First-principles data

AuPdCa (#12), neutral Au antisite on the Ca site, cell size N_atoms = 36 by HISS -> DOS within ~0.4 eV of EF 0.267 states/eV per atom